Relaxed structures from a DFT study of the etch step (*Ge)2(*SiF)SiF + F(g) → Si-F-Si, with the radical bridging the two atoms whose bond has parted (F• breaking the Si-Si dimer bond; Ge in place of two of the site's Si neighbours) on Si(100)-(2×1), with one F on each dimer atom

They can include metastable forms and reference structures, such as a clean host or a free molecule. Learned potentials proposed many of the starting structures, and made any amorphous part.

A slab (F9Ge2H16Si54), relaxed in r2SCAN+rVV10 with the first 32 atoms held:
81
Lattice="10.8715 0 0 0 10.8715 0 0 0 25" pbc="T T F"
H 0.806 0.806 6.004
H 6.24 0.804 6
H 1.912 1.912 6.004
H 7.35 1.914 6
H 3.523 3.523 6.004
H 8.957 3.522 6
H 4.63 4.63 6.004
H 10.068 4.632 6
H 0.804 6.24 6
H 6.241 6.241 6.004
H 1.914 7.35 6
H 7.348 7.348 6.004
H 3.522 8.957 6
H 8.959 8.959 6.004
H 4.632 10.068 6
H 10.066 10.066 6.004
Si 0 0 6.927
Si 5.436 0 6.927
Si 2.718 2.718 6.927
Si 8.154 2.718 6.927
Si 0 5.436 6.927
Si 5.436 5.436 6.927
Si 2.718 8.154 6.927
Si 8.154 8.154 6.927
Si 4.077 1.359 8.286
Si 9.513 1.359 8.286
Si 1.359 4.077 8.286
Si 6.795 4.077 8.286
Si 4.077 6.795 8.286
Si 9.513 6.795 8.286
Si 1.359 9.513 8.286
Si 6.795 9.513 8.286
Si 8.134 0.023 9.645
Si 5.458 2.702 9.64
Si 10.856 2.737 9.644
Si 8.163 5.422 9.645
Si 2.699 5.456 9.647
Si 0.019 8.14 9.637
Si 5.417 8.165 9.649
Si 2.742 10.842 9.645
Si 1.368 1.359 10.926
Si 4.084 4.078 10.93
Si 9.516 9.517 10.926
Si 6.779 6.785 10.953
Si 6.797 1.369 11.069
Si 9.511 4.079 11.058
Si 1.347 6.797 11.062
Si 4.073 9.492 11.08
Si 8.156 8.158 12.25
Si 0.004 0.01 12.255
Si 2.726 2.728 12.251
Si 5.422 5.418 12.295
Si 5.43 0.003 12.45
Si 8.164 2.733 12.465
Si 10.86 5.451 12.454
Si 2.687 8.144 12.482
Si 9.595 1.33 13.721
Si 4.005 1.403 13.709
Ge 1.454 4.071 13.75
Si 9.449 6.858 13.727
Si 6.871 9.489 13.697
Si 1.289 9.575 13.736
Si 6.75 4.13 13.751
Ge 4.086 6.708 13.826
Si 2.218 0.497 14.946
Si 10.357 8.663 14.939
Si 8.67 10.392 14.934
Si 0.534 2.226 14.971
Si 5.042 3.065 14.995
Si 7.655 5.952 14.961
Si 5.992 7.711 14.958
Si 3.752 5.003 15.548
F 2.64 0.095 16.437
F 5.622 2.442 16.354
F 5.632 8.217 16.429
F 10.752 8.271 16.44
F 8.261 10.784 16.429
F 0.102 2.576 16.468
F 2.45 4.951 16.464
F 8.079 5.557 16.451
F 4.83 5.57 16.611

A slab (F9Ge2H16Si54), relaxed in r2SCAN+rVV10 with the first 32 atoms held:
81
Lattice="10.8715 0 0 0 10.8715 0 0 0 25" pbc="T T F"
H 0.806 0.806 6.004
H 6.24 0.804 6
H 1.912 1.912 6.004
H 7.35 1.914 6
H 3.523 3.523 6.004
H 8.957 3.522 6
H 4.63 4.63 6.004
H 10.068 4.632 6
H 0.804 6.24 6
H 6.241 6.241 6.004
H 1.914 7.35 6
H 7.348 7.348 6.004
H 3.522 8.957 6
H 8.959 8.959 6.004
H 4.632 10.068 6
H 10.066 10.066 6.004
Si 0 0 6.927
Si 5.436 0 6.927
Si 2.718 2.718 6.927
Si 8.154 2.718 6.927
Si 0 5.436 6.927
Si 5.436 5.436 6.927
Si 2.718 8.154 6.927
Si 8.154 8.154 6.927
Si 4.077 1.359 8.286
Si 9.513 1.359 8.286
Si 1.359 4.077 8.286
Si 6.795 4.077 8.286
Si 4.077 6.795 8.286
Si 9.513 6.795 8.286
Si 1.359 9.513 8.286
Si 6.795 9.513 8.286
Si 8.13 0.02 9.645
Si 5.452 2.696 9.64
Si 10.86 2.737 9.649
Si 8.182 5.413 9.646
Si 2.698 5.455 9.647
Si 0.014 8.135 9.637
Si 5.416 8.17 9.644
Si 2.732 10.862 9.646
Si 4.077 4.07 10.93
Si 6.794 6.786 10.927
Si 9.508 9.509 10.927
Si 1.369 1.375 10.953
Si 6.785 1.356 11.069
Si 9.533 4.081 11.079
Si 1.357 6.807 11.062
Si 4.074 9.513 11.059
Si 2.736 2.732 12.294
Si 5.425 5.428 12.252
Si 8.144 8.15 12.256
Si 10.867 10.869 12.25
Si 8.151 2.723 12.45
Si 0.009 5.467 12.481
Si 2.703 8.164 12.456
Si 5.421 10.862 12.467
Si 9.538 1.283 13.698
Si 6.751 4.149 13.709
Si 9.45 6.865 13.736
Si 6.825 9.432 13.723
Si 1.297 9.577 13.728
Si 4.024 1.405 13.752
Ge 1.446 4.07 13.824
Ge 4.082 6.696 13.753
Si 7.657 5.936 14.946
Si 10.363 8.669 14.939
Si 8.635 10.357 14.934
Si 2.202 0.499 14.962
Si 0.445 2.163 14.96
Si 5.088 3.114 14.996
Si 5.928 7.619 14.97
Si 3.153 4.409 15.546
F 5.71 2.534 16.355
F 10.808 2.523 16.43
F 8.059 5.513 16.436
F 10.755 8.274 16.44
F 8.244 10.767 16.429
F 2.598 0.075 16.452
F 3.204 5.705 16.472
F 5.58 8.051 16.468
F 2.581 3.325 16.602

A slab (F9Ge2H16Si54), relaxed in r2SCAN+rVV10 with the first 32 atoms held:
81
Lattice="10.8715 0 0 0 10.8715 0 0 0 25" pbc="T T F"
H 0.806 0.806 6.004
H 6.24 0.804 6
H 1.912 1.912 6.004
H 7.35 1.914 6
H 3.523 3.523 6.004
H 8.957 3.522 6
H 4.63 4.63 6.004
H 10.068 4.632 6
H 0.804 6.24 6
H 6.241 6.241 6.004
H 1.914 7.35 6
H 7.348 7.348 6.004
H 3.522 8.957 6
H 8.959 8.959 6.004
H 4.632 10.068 6
H 10.066 10.066 6.004
Si 0 0 6.927
Si 5.436 0 6.927
Si 2.718 2.718 6.927
Si 8.154 2.718 6.927
Si 0 5.436 6.927
Si 5.436 5.436 6.927
Si 2.718 8.154 6.927
Si 8.154 8.154 6.927
Si 4.077 1.359 8.286
Si 9.513 1.359 8.286
Si 1.359 4.077 8.286
Si 6.795 4.077 8.286
Si 4.077 6.795 8.286
Si 9.513 6.795 8.286
Si 1.359 9.513 8.286
Si 6.795 9.513 8.286
Si 8.137 0.017 9.643
Si 5.458 2.696 9.64
Si 10.863 2.732 9.638
Si 8.162 5.422 9.637
Si 2.699 5.455 9.64
Si 0.015 8.139 9.639
Si 5.421 8.162 9.638
Si 2.732 10.863 9.636
Si 1.369 1.368 10.947
Si 4.079 4.075 10.926
Si 6.786 6.785 10.948
Si 9.512 9.513 10.939
Si 9.511 4.077 11.037
Si 4.076 9.514 11.037
Si 6.795 1.359 11.068
Si 1.358 6.795 11.057
Si 0.003 0.007 12.248
Si 2.74 2.72 12.25
Si 8.147 8.151 12.247
Si 5.433 5.414 12.25
Si 8.177 2.712 12.434
Si 10.838 5.457 12.417
Si 2.696 8.187 12.417
Si 5.441 10.848 12.434
Si 3.979 1.343 13.691
Si 9.564 1.287 13.716
Ge 1.33 3.977 13.726
Si 6.81 4.174 13.692
Ge 4.176 6.823 13.726
Si 9.453 6.862 13.709
Si 6.865 9.46 13.716
Si 1.29 9.571 13.709
Si 5.294 2.858 14.847
Si 2.192 0.469 14.93
Si 2.886 5.266 14.92
Si 7.684 5.961 14.93
Si 10.367 8.657 14.902
Si 8.661 10.362 14.907
Si 0.471 2.136 14.957
Si 6.016 7.681 14.957
F 4.097 4.055 15.485
F 5.801 2.351 16.258
F 2.643 0.063 16.415
F 8.09 5.511 16.414
F 2.428 5.724 16.361
F 10.771 8.253 16.401
F 8.265 10.76 16.409
F 0.087 2.568 16.451
F 5.585 8.066 16.451

A slab (F9Ge2H16Si54, net moment 1 μB), relaxed in r2SCAN+rVV10 with the first 32 atoms held:
81
Lattice="10.8715 0 0 0 10.8715 0 0 0 25" pbc="T T F"
H 0.806 0.806 6.004
H 6.24 0.804 6
H 1.912 1.912 6.004
H 7.35 1.914 6
H 3.523 3.523 6.004
H 8.957 3.522 6
H 4.63 4.63 6.004
H 10.068 4.632 6
H 0.804 6.24 6
H 6.241 6.241 6.004
H 1.914 7.35 6
H 7.348 7.348 6.004
H 3.522 8.957 6
H 8.959 8.959 6.004
H 4.632 10.068 6
H 10.066 10.066 6.004
Si 0 0 6.927
Si 5.436 0 6.927
Si 2.718 2.718 6.927
Si 8.154 2.718 6.927
Si 0 5.436 6.927
Si 5.436 5.436 6.927
Si 2.718 8.154 6.927
Si 8.154 8.154 6.927
Si 4.077 1.359 8.286
Si 9.513 1.359 8.286
Si 1.359 4.077 8.286
Si 6.795 4.077 8.286
Si 4.077 6.795 8.286
Si 9.513 6.795 8.286
Si 1.359 9.513 8.286
Si 6.795 9.513 8.286
Si 8.134 0.019 9.646
Si 5.458 2.696 9.645
Si 10.864 2.735 9.64
Si 8.162 5.423 9.639
Si 2.698 5.455 9.648
Si 0.019 8.134 9.643
Si 5.419 8.162 9.64
Si 2.731 10.864 9.639
Si 4.08 4.074 10.936
Si 9.513 9.512 10.934
Si 1.372 1.374 10.954
Si 9.516 4.084 11.035
Si 6.78 6.782 10.954
Si 4.07 9.509 11.036
Si 6.795 1.359 11.076
Si 1.358 6.796 11.071
Si 0.005 0.002 12.262
Si 2.75 2.726 12.29
Si 5.427 5.404 12.29
Si 8.152 8.149 12.261
Si 8.183 2.728 12.436
Si 10.843 5.443 12.439
Si 2.71 8.182 12.439
Si 5.426 10.842 12.436
Si 9.564 1.305 13.718
Si 4.02 1.362 13.722
Si 6.791 4.135 13.723
Si 9.462 6.861 13.736
Si 6.849 9.461 13.717
Si 1.292 9.563 13.736
Ge 1.375 4.01 13.768
Ge 4.143 6.778 13.769
Si 5.193 2.959 14.937
Si 10.342 8.683 14.943
Si 8.636 10.388 14.91
Si 2.211 0.476 14.951
Si 0.476 2.163 14.976
Si 7.677 5.943 14.952
Si 5.99 7.679 14.976
Si 2.636 5.518 15.093
F 1.566 6.586 15.621
F 5.727 2.427 16.346
F 2.622 0.081 16.447
F 3.255 4.898 16.422
F 8.073 5.532 16.448
F 8.243 10.781 16.412
F 0.084 2.548 16.479
F 5.605 8.072 16.479
F 10.634 8.391 16.487
